Within r2SCAN, the (001) facet of YAg2Ga (Pmma, No. 51) is found to have a work function Φ of 4.0 eV.